Calculations on ZrPtS3Te (space group P3m1) (-1% biaxial strain in the (0001) plane) with r2SCAN+D3(BJ) yield a cell volume per atom of 22.6 Å3/atom.